First-principles data

According to transition-state theory on HSE06-D3(BJ)//r2SCAN+rVV10, the reaction O-H* + Ru(tmm)(CO)3 → O-Ru(CO)3(tmm·H)* (Ru(tmm)(CO)3 = tricarbonyl(trimethylenemethane)ruthenium) at a full inhibitor layer of phenol (bound by phenol + OH* → C6H5O* + H2O; 4.1 per nm²), less one molecule per cell, on a-SiO2 (4.1 OH/nm²) (10 Pa gas pressure, 1.45 nm² cell) (remark: not checked against measurements; from a constrained structure, not a true saddle; one patch of a glass that a learned potential made; the product can fall back, so it assumes a further step that takes 1 s; the slab has a lower form; with estimated vibrations) has a log₁₀ of the net reaction rate per surface site (s⁻¹) at 150 °C, side reactions ignored of -32.5, a log₁₀ of the net reaction rate per surface site (s⁻¹) at 250 °C, side reactions ignored of -29.0 and a log₁₀ of the net reaction rate per surface site (s⁻¹) at 350 °C, side reactions ignored of -26.7. At the transition-state theory on rev-vdW-DF2//r2SCAN+rVV10 level, the reaction O-H* + Hf(NMe2)4 → O-Hf(NMe2)3* + HNMe2 (Hf(NMe2)4 = tetrakis(dimethylamido)hafnium) at a full inhibitor layer of aniline (bound by aniline + OH* → C6H6N* + H2O; 3.3 per nm²) on hydroxylated hexagonal La2O3(0001), with 10.0 OH per nm² (1.20 nm² cell, gas at 10 Pa) (remark: not checked against measurements; a higher saddle may lie on the way; a product has no bond to the surface, and might desorb; a surface atom is drawn up, over an unknown barrier; an unconfirmed saddle; the separated products may be too high; the slab has a lower form; the surface has many forms, and lower ones may exist; with estimated vibrations) shows a log₁₀ of the net reaction rate per surface site (s⁻¹) at 150 °C, side reactions ignored of -26.3, a log₁₀ of the net reaction rate per surface site (s⁻¹) at 250 °C, side reactions ignored of -22.8 and a log₁₀ of the net reaction rate per surface site (s⁻¹) at 350 °C, side reactions ignored of -20.4. According to transition-state theory on optB88-vdW//r2SCAN+rVV10, the reaction N-H* + Hf(NMe2)4 → N-Hf(NMe2)3* + HNMe2 (Hf(NMe2)4 = tetrakis(dimethylamido)hafnium) at a full inhibitor layer of phenol (bound by phenol → C6H5O* + H*; 1.7 per nm²), less one molecule per cell, on amorphous Si3N4 with surface densities of 4.3 NH2 and 4.3 NH per nm² (10 Pa gas pressure, 1.16 nm² cell) (remark: not checked against measurements; its edge-sharing tetrahedra may be unusually reactive; one patch of a glass that a learned potential made; the slab has a lower form; with estimated vibrations) has a log₁₀ of the net reaction rate per surface site (s⁻¹) at 150 °C, side reactions ignored of 4.1, a log₁₀ of the net reaction rate per surface site (s⁻¹) at 250 °C, side reactions ignored of 3.0 and a log₁₀ of the net reaction rate per surface site (s⁻¹) at 350 °C, side reactions ignored of 1.6. According to transition-state theory on optB88-vdW//r2SCAN+rVV10, the reaction MoO2Cl2 → MoO2Cl* + Cl* at a full inhibitor layer of butanethiol (bound by BuSH → C4H9S* + ½ H2; 5.7 per nm²) on Ru(0001), with a quarter layer of O in hcp hollows (2×2) (1.76 nm² cell, gas at 10 Pa) (remark: not checked against measurements; from a constrained structure, not a true saddle; the inhibitors move aside, over an unknown barrier; the product can fall back, so it assumes a further step that takes 1 s; the top may be a constrained point on the way into the layer; with estimated vibrations) has a log₁₀ of the net reaction rate per surface site (s⁻¹) at 250 °C, side reactions ignored of -23.6, a log₁₀ of the net reaction rate per surface site (s⁻¹) at 400 °C, side reactions ignored of -21.3 and a log₁₀ of the net reaction rate per surface site (s⁻¹) at 550 °C, side reactions ignored of -19.8.